Computed values

monoclinic Rb4IrO4 (010) surface (space group C2/m), 6.5 Å film; HSE03; largest atomic spin magnetic moment 1.392 μ_B